Formula	Space group	Case	Functional	Theoretical band gap [eV]
Li3Cl2At	Imm2	(001) biaxial strain, ε = -1.2%	HISS	4.45
In3Ga2AsBi4	Imm2	-	HSE06	0.00
InGeGaTe3	C2	-	HSE06	0.00
CaMgO2	P3_121	-	HSE06	5.08